When P-4m2 Ga2AsP(100) [zincblende (110)] on Pnma Sb2S3(100) is calculated with r2SCAN+rVV10, the work of separation is 0.351 J m⁻², the minimum distance across the interface d_min is 2.48 Å and the interface dipole barrier is 0.797 eV.

When BaF₂(110) [Fm3̄m] grown on Si₃Ge(112) [P4̄m2] [diamond structure (110)] is calculated with r2SCAN+rVV10, the work of separation is 0.664 J m⁻², the minimum distance across the interface d_min is 1.68 Å and the interface dipole barrier is -2.76 eV.

We ran r2SCAN+rVV10 on R-3c RhF3(10-14) on Fm-3m SrF2(110) and found that its work of separation is 1.66 J m⁻², its minimum distance across the interface d_min is 1.96 Å and its interface dipole barrier is 2.29 eV.

We ran r2SCAN+rVV10 on P63/mmc BN(0001) on R-3m KHoS2(0001) and found that its work of separation is 0.178 J m⁻², its minimum distance across the interface d_min is 3.27 Å and its interface dipole barrier is 0.167 eV.